Calculated properties

BaCuScTe2Se (Cmcm), Sc vacancy, in the growth that favours it most / r²SCAN+rVV10 with HSE06 band edges (remark: further charges may be stable) / formation energy with Fermi level at valence band top (charge +1): 2.26 eV / formation energy with Fermi level at valence band top (charge -1): 2.48 eV / formation energy with Fermi level at valence band top (charge -3): 3.01 eV
cuprite (Cu2O), Cu self-interstitial, growth conditions most conducive to defect formation / r²SCAN with HSE06 band edges / formation energy with Fermi level in mid gap: 1.92 eV
CdAg2SiTe4 (No. 121), P at the Si position / hybrid DFT (HSE06) / transition level above valence band (+1/0): 0.64 eV / transition level below conduction band (+1/0): 0.47 eV / transition level above valence band (0/-1): 1.02 eV / transition level below conduction band (0/-1): 0.09 eV
MoS2 (No. 194), Mo vacancy / r²SCAN+rVV10 with HSE06 band edges (remark: The perfect crystal gains by a distortion that a defect or a carrier set off in another calculation, so it is probably unstable at 0 K, and these numbers are for the undistorted form) / zero phonon line (electron capture at charge 0): 0.99 eV / relaxation energy (electron capture at charge 0): 0.12 eV / mean phonon energy (electron capture at charge 0): 22 meV / classical barrier to nonradiative capture (electron capture at charge 0): 1.57 eV / emission peak if radiative (electron capture at charge 0): 0.87 eV / emission width at 300 K (electron capture at charge 0): 0.19 eV